First-principles data

1. Y2ScH3Te3 (space group P-62m), gap: G0W0, wavelength: 480, thickness: 500: G0W0@r2SCAN calculated G0W0 band gap to which the spectrum is shifted 2.16 eV